Computed values

DFT-r2SCAN gives A15 AuZr₃ (211) (Pm3̄n) (Zr-terminated, with ZrAu beneath) a tensile surface stress averaged over directions of 2.0 N/m.
r2SCAN+rVV10 predicts that ZnCdSe₂ (015) (Pnma) (Zn-terminated, with Se beneath) has a tensile surface stress averaged over directions of 0.6 N/m.
DFT-r2SCAN gives the (11-26) surface of MgTi2(PO4)3 (R-3c) (ending in O over O and 4 O) a tensile surface stress averaged over directions of 2.3 N/m.
DFT-r2SCAN gives the (001) surface of Zr2Cr3Mn (C2/m) (ending in half a plane of Mn over Zr) a tensile surface stress averaged over directions of 0.2 N/m.
DFT-r2SCAN gives Sc₂SiS (001) (Cmcm) (Sc₂SiS-terminated, with Sc₂SiS beneath) a tensile surface stress averaged over directions of 1.5 N/m.
DFT-r2SCAN predicts that Cr₅UP₃ (101̄) (P2₁/m) (U-terminated, with 2 Cr beneath) has a tensile surface stress averaged over directions of -0.2 N/m.
DFT-r2SCAN gives MoRh₂O₆ (100) (P4₂/mnm) (terminated by 3 O, with Rh₂Mo beneath) a tensile surface stress averaged over directions of 0.0 N/m.
DFT-r2SCAN predicts that Cu₂CaP₂ (103) (I4/mmm) (Cu-terminated, with P beneath) has a tensile surface stress averaged over directions of 2.1 N/m.
DFT-r2SCAN gives Ir₈Fe₃ (010) (C2/m) (Ir8Fe3-terminated, with Ir8Fe3 beneath) a tensile surface stress averaged over directions of 2.1 N/m.
DFT-r2SCAN predicts that Al₃Hf₅N (101̄1) (P6₃/mcm) (terminated by a half layer of HfAl, with HfAl and Hf beneath) has a tensile surface stress averaged over directions of 1.4 N/m.
DFT-r2SCAN predicts that γ-lithium iodate (110) (LiO-terminated, with Li beneath) has a tensile surface stress averaged over directions of -0.3 N/m.
DFT-r2SCAN gives IrTiGe (101) (Pnma) (Ge-terminated, with Ti beneath) a tensile surface stress averaged over directions of 1.4 N/m.
DFT-r2SCAN predicts that shandite Sn₂Ni₃S₂ (101̄1) (terminated by a half layer of NiSn, with S beneath) has a tensile surface stress averaged over directions of -0.3 N/m.
DFT-r2SCAN predicts that hcp metallic silver (101̄1) (P6₃/mmc) (Ag-terminated, with Ag beneath) has a tensile surface stress averaged over directions of 1.1 N/m.
r2SCAN+rVV10 gives the (100) face of (pentafluorophenyl)silver(I) (Cmcm) (terminated by 2 F, with 2 C beneath) a tensile surface stress averaged over directions of 0.1 N/m.
r2SCAN+rVV10 gives GaIn₇P₈ (100) (F4̄3m) (terminated by a half layer of In, with 4 P beneath) a tensile surface stress averaged over directions of 0.2 N/m.
DFT-r2SCAN gives LiB₁₃C₂ (011) (Imma) (Li-terminated, with 2 B beneath) a tensile surface stress averaged over directions of -0.6 N/m.
DFT-r2SCAN gives β-antimony sesquioxide (110) (Sb-terminated, with O beneath) a tensile surface stress averaged over directions of 0.0 N/m.
DFT-r2SCAN gives Al₂Pt₃Sr (0001) (P6/mmm) (terminated by a half layer of SrAl₂, with 3 Pt beneath) a tensile surface stress averaged over directions of 1.3 N/m.
r2SCAN+rVV10 gives cesium hexaiodohafnate (331) (Fm3̄m) (terminated by 2 I (out of CsI₃), with CsI (out of CsI₃) and Hf beneath) a tensile surface stress averaged over directions of 0.0 N/m.
DFT-r2SCAN predicts that RuNbP (100) (Pnma) (Nb-terminated, with Ru beneath) has a tensile surface stress averaged over directions of -0.4 N/m.
r2SCAN+rVV10 gives InMgYTe₃ (130) (Cmcm) (Mg-terminated, with In beneath) a tensile surface stress averaged over directions of 0.2 N/m.
DFT-r2SCAN predicts that the (010) surface of V3GaN (Cmcm) (ending in Ga over 2 V) has a tensile surface stress averaged over directions of 2.1 N/m.
DFT-r2SCAN gives GaCr₃N (110) (P4̄m2) (terminated by a half layer of Cr, with CrGaN beneath) a tensile surface stress averaged over directions of 1.1 N/m.
DFT-r2SCAN gives Cr₄Zr₂Si₅ (101) (Ibam) (Si-terminated, with Zr and Si beneath) a tensile surface stress averaged over directions of 0.7 N/m.
DFT-r2SCAN predicts that Zr₃C₂N (101̄1) (P3̄m1) (terminated by a half layer of Zr, with C, Zr and N beneath) has a tensile surface stress averaged over directions of 1.0 N/m.
r2SCAN+U predicts that MgMnC₂O₆ (011̄2) (R3̄) (terminated by a half layer of O, with a half layer of C₂O₂, a half layer of O and MgMn beneath) has a tensile surface stress averaged over directions of 1.0 N/m.
DFT-r2SCAN gives Cs₃NpO₄(OH)₂·3H₂O (100) (C2/c) (terminated by a half layer of CsO, with H beneath) a tensile surface stress averaged over directions of 0.3 N/m.
r2SCAN+rVV10 gives In₂AsP (001) (I4̄2d) (terminated by a half layer of In, with AsP beneath) a tensile surface stress averaged over directions of 0.3 N/m.
DFT-r2SCAN predicts that Pd₂Ca₃ (112̄6) (R3̄) (terminated by Ca (out of Ca₃Pd), with Ca₂Pd (out of Ca₃Pd) and Ca₃Pd₄ beneath) has a tensile surface stress averaged over directions of 0.6 N/m.
r2SCAN+rVV10 gives β-rhenium(IV) chloride (001) (P2/c) (Cl-terminated, with Cl and Cl beneath) a tensile surface stress averaged over directions of 0.0 N/m.
DFT-r2SCAN predicts that the (100) surface of ThCo2Sn2 (P4/nmm) (ending in ThCo2Sn2 over ThCo2Sn2) has a tensile surface stress averaged over directions of 1.7 N/m.